First-principles data

Q: What does MACE-MPA-0 (machine-learned potential) give for La$_8$SbAs$_4$S$_3$ [R-3m]?
A: The energy of formation is -1.77 eV/atom.

Task: estimate the LDA result for Y$_3$PSb$_2$ [I4/mmm] (remark: doubtful: it includes the strain energy of another functional's geometry).
Answer: energy of formation -1.30 eV/atom

Q: What does GGA-PBEsol give for TiNi$_2$Si$_2$ [I4/mmm]?
A: The energy of formation is -0.71 eV/atom.

Q: What does HSE give for Be2Pb2PAs3 [C2]?
A: The energy of formation is -0.09 eV/atom.

Q: What does LDA give for Y$_6$AgAuZn$_4$ [I4/mmm]?
A: The energy of formation is -0.47 eV/atom.

Task: estimate the r²SCAN result for V$_2$ZnN [P6$_3$/mmc].
Answer: energy of formation -0.75 eV/atom

Task: estimate the mBEEF result for PbSn$_5$S$_6$ [C2/m].
Answer: energy of formation -0.36 eV/atom

Q: What does rev-vdW-DF2 give for HfTi2Ga2 [P4/mbm] (remark: doubtful: it includes the strain energy of another functional's geometry)?
A: The energy of formation is -0.43 eV/atom.